the product complex of the gas-phase ligand exchange Ir(acac)(cod) + AlI3 → Ir(cod)I + Al(acac)I2 (singlet; acac: acetylacetonate, cod: 1,5-cyclooctadiene) was studied in ωB97X-D3(BJ), where its distance between the Ir and O atoms whose bond is broken in the reaction equals 3.46 angstrom, its MBO(Ir–O) for the bond broken during the reaction equals 0.00, its distance between the Al and I atoms whose bond is broken in the reaction equals 3.12 angstrom, its MBO(Al–I) for the bond broken during the reaction equals 0.21, its iridium–iodine distance for the bond that the reaction forms equals 2.60 angstrom and its Mayer bond index of the Ir-I bond that the reaction creates equals 0.78.